Computed values

MgGaAs in C2, (001) surface, 7.5 Å film by r²SCAN → surface energy 0.34 J/m²